First-principles data

[LDA] K1 O4 Rb2 Tc1 in I-4, no. 82, P = 5 GPa: average volume per atom = 16.6 Å^3/atom